First-principles data

- Al₂S₃ (#9), ε_biax = -1.5% in the (001) plane: MACE-MPA-0+D3(BJ) (machine-learned potential) strain energy 3.282 meV atom⁻¹, ⟨σ∥⟩ (tension positive) -1.712 GPa
- NbWCo4 (F-43m), -1.5% uniaxial strain along [001]: MACE-MPA-0 (machine-learned potential) strain energy 1.931 meV atom⁻¹, uniaxial stress σ (positive in tension) -3.338 GPa
- MoW₃S₃Se₅ (#8), ε_biax = +1.6% in the (100) plane: PET-OMAD-S+D3(BJ) (machine-learned potential) strain energy 7.543 meV atom⁻¹, ⟨σ∥⟩ (tension positive) 4.137 GPa
- Mn₄Li₁₂SO₁₁ (#38), ε_biax = +3% in the (010) plane: PET-OMat-S (machine-learned potential) (remark: not the ground state) strain energy 9.926 meV atom⁻¹, ⟨σ∥⟩ (tension positive) 4.468 GPa
- Cd₇SSe₂Te₄ (#8), ε_biax = +1.6% in the (001) plane: PBE strain energy 1.898 meV atom⁻¹, ⟨σ∥⟩ (tension positive) 0.639 GPa
- h-BN, ε_biax = -1.5% in the (0001) plane: r²SCAN+rVV10 strain energy 15.01 meV atom⁻¹, ⟨σ∥⟩ (tension positive) -18.31 GPa
- Zr₂GeSiO₈ (#115), ε_biax = +1.5% in the (100) plane: rigid-ion Morse (force field) strain energy 3.961 meV atom⁻¹, ⟨σ∥⟩ (tension positive) 1.699 GPa
- Ru₂LaP₂ (#139), ε_biax = -2.4% in the (110) plane: CHGNet 0.3.0 (machine-learned potential) strain energy 7.996 meV atom⁻¹, ⟨σ∥⟩ (tension positive) -2.896 GPa
- MoHfLi₂O₆ (#146), ε_biax = +1.6% in the (0001) plane: PBEsol strain energy 4.918 meV atom⁻¹, ⟨σ∥⟩ (tension positive) 4.618 GPa
- SiGe (#51), ε_biax = -1% in the (100) plane: Tersoff (force field) strain energy 2.533 meV atom⁻¹, ⟨σ∥⟩ (tension positive) -1.932 GPa
- AgAuPt₂ (#10), ε_biax = +1.5% in the (001) plane: PET-OMat-S (machine-learned potential) strain energy 6.220 meV atom⁻¹, ⟨σ∥⟩ (tension positive) 3.864 GPa
- MoW (#40), +2.4% [010] uniaxial strain: EAM (force field) strain energy 8.970 meV atom⁻¹, uniaxial stress σ (positive in tension) 7.331 GPa
- Sn₄Ni₃Pd (#6), (100) plane strained biaxially by +3%, remaining dimensions unchanged: LDA (remark: doubtful) strain energy 22.74 meV atom⁻¹
- MgSO₄ (#63), -1.5% [010] uniaxial strain: PBEsol strain energy 1.136 meV atom⁻¹, uniaxial stress σ (positive in tension) -1.787 GPa
- Cu2ScAlO4 (C2/m), +1% uniaxial strain along [010]: r2SCAN strain energy 0.645 meV atom⁻¹, uniaxial stress σ (positive in tension) 2.069 GPa
- Li8HfO6 (R-3), -1.5% biaxial strain in the (0001) plane: MACE-MPA-0+D3(BJ) (machine-learned potential) strain energy 2.902 meV atom⁻¹, ⟨σ∥⟩ (tension positive) -3.648 GPa
- Pd₂La (#191), ε_biax = -2% in the (0001) plane: PET-OMat-S (machine-learned potential) strain energy 10.21 meV atom⁻¹, ⟨σ∥⟩ (tension positive) -3.762 GPa
- Ge₉Si (#160), ε_biax = -1.5% in the (0001) plane: GFN1-xTB (tight binding) strain energy 4.919 meV atom⁻¹, ⟨σ∥⟩ (tension positive) -2.233 GPa
- TiZrHfN₃ (#156), (0001) plane strained biaxially by +1.5%, remaining dimensions unchanged: PET-OMat-S (machine-learned potential) strain energy 8.411 meV atom⁻¹, ⟨σ∥⟩ (tension positive) 7.809 GPa
- Co₃Ir (#36), (001) plane strained biaxially by +1.6%, remaining dimensions unchanged: PET-OMat-S (machine-learned potential) strain energy 7.950 meV atom⁻¹, ⟨σ∥⟩ (tension positive) 6.575 GPa
- Ni₅Lu (#191), +2% [11̄00] uniaxial strain: MACE-MPA-0 (machine-learned potential) strain energy 3.131 meV atom⁻¹, uniaxial stress σ (positive in tension) 3.719 GPa
- PdNb2S3Se3, sheet, +4.8% biaxial strain in its plane: PET-OMat-S (machine-learned potential) strain energy 43.46 meV atom⁻¹, avg. in-plane σ2D (tension > 0) 3.894 N/m
- Al₂Ni₃Sb₂ (#8), strained +3.6% in shear between [001] and [010]: MACE-MPA-0 (machine-learned potential) strain energy 3.912 meV atom⁻¹, shear component of the stress tensor 2.140 GPa
- BaTiO3 (Amm2), -1.6% biaxial strain in the (001) plane: rigid-ion Morse (force field) (remark: doubtful) strain energy 7.381 meV atom⁻¹, ⟨σ∥⟩ (tension positive) -5.904 GPa
- alpha-quartz SiO₂, +2% strain along [0001], no Poisson relaxation: AM05 strain energy 1.706 meV atom⁻¹, uniaxial stress σ (positive in tension) 2.189 GPa
- CuInSn2P4 (I-4), +2.4% uniaxial strain along [001]: PET-MAD-S 1.6 (machine-learned potential) strain energy 2.448 meV atom⁻¹, uniaxial stress σ (positive in tension) 1.426 GPa
- Na₂HCl (#166), ε_biax = -0.5% in the (101̄0) plane: PBEsol+D3(BJ) strain energy 0.141 meV atom⁻¹, ⟨σ∥⟩ (tension positive) -0.250 GPa
- InScN₂ (#12), -1.2% [001] uniaxial strain: PET-MAD-S 1.6 (machine-learned potential) strain energy 1.611 meV atom⁻¹, uniaxial stress σ (positive in tension) -3.616 GPa
- In₆PAs₄Sb (#146), +0.5% [11̄00] uniaxial strain: MACE-MPA-0 (machine-learned potential) strain energy 0.127 meV atom⁻¹, uniaxial stress σ (positive in tension) 0.270 GPa
- Cd5Zn3SSe7 (R3m), -3.6% biaxial strain in the (0001) plane, other dimensions held: PET-OMat-S (machine-learned potential) strain energy 25.81 meV atom⁻¹, ⟨σ∥⟩ (tension positive) -4.588 GPa
- antifluorite Rb₂S, (001) plane strained biaxially by -3%, remaining dimensions unchanged: PBEsol strain energy 10.77 meV atom⁻¹, ⟨σ∥⟩ (tension positive) -1.615 GPa
- AlInP₂ (#115), -1% [001] uniaxial strain: r²SCAN+rVV10 strain energy 0.487 meV atom⁻¹, uniaxial stress σ (positive in tension) -0.703 GPa